Simulation summary

Within HSE06 on r2SCAN geometries, an O atom (bonded to 3 In and 1 Zn; 3.81 Å from the defect) at an O vacancy with one H 3.5 Å away (charge -1; as H on metal; the missing O was bonded to 1 Ga and 3 Zn; the metals nearest to the vacant site are Zn at 1.5 Å, Ga at 1.7 Å, Zn at 2.0 Å, In at 3.3 Å and Ga at 3.5 Å) in amorphous phase of In-Ga-Zn-O with 3:2:1 cation stoichiometry (remark: such values missed their lab check; a learned potential made the glass; metals trap two of the electrons, and in HSE06 such forms are almost never as stable as charge +1) is found to have a nuclear quadrupole coupling constant C_Q of ¹⁷O of 3.58 MHz.

Within LAK on r2SCAN geometries, an O atom (bonded to 3 Ga; 3.69 Å from the defect) (the higher in coupling of 2 such) at interstitial H (charge +1; as a hydroxyl; nearest metals Zn at 2.3 Å, Ga at 2.4 Å, Zn at 2.5 Å, Ga at 2.7 Å and Ga at 3.2 Å) in amorphous oxide of Ga and Zn in the atomic ratio 2:1 (remark: such values missed their lab check; a learned potential made the glass; includes a lasting rearrangement of the glass) is found to have a nuclear quadrupole coupling constant C_Q of ¹⁷O of 5.24 MHz.

An O atom (bonded to 3 In and 1 Ga at 1.89 to 2.46 Å) in amorphous oxide of In and Ga in the atomic ratio 2:1 (pristine structure from quench run 5) was studied in r²SCAN (remark: such values missed their lab check; a learned potential made the glass), where its nuclear quadrupole coupling constant C_Q of ¹⁷O equals 1.41 MHz and its asymmetry parameter η of the electric field gradient tensor equals 0.80.

An O atom (bonded to 4 In at 2.09 to 2.27 Å) in amorphous phase of In-Ga-Zn-O with 10:1:1 cation stoichiometry (pristine structure from quench run 7) was studied in HSE06 on r2SCAN geometries (remark: such values missed their lab check; a learned potential made the glass), where its nuclear quadrupole coupling constant C_Q of ¹⁷O equals 2.80 MHz.